Simulation summary

When a sheet of YGaSe3 (space group P3m1) (1 layer) is calculated with PBE+D3(BJ) (remark: doubtful), the electron affinity (EA) is 6.45 eV.
When the (11-20) surface of InGaAs2 (space group P3m1) (4.1 Å film) is calculated with PBE, the electron affinity (EA) is 3.67 eV.
Experimentally, the (110) surface of GaP (F-43m) has an electron affinity of 3.45 eV (single crystal, (110) face, cleaved surface, approximate preliminary value, photoemission). When the (110) facet of zinc blende gallium(III) phosphide (5.8 Å thin film) is calculated with PBE+D3(BJ), the electron affinity (EA) is 4.90 eV.
We ran PBE+D3(BJ) on a two-dimensional structure of chromium(III) iodide (CrI3) (space group P3112, #151) (2-layer) and found that its electron affinity (EA) is 4.47 eV.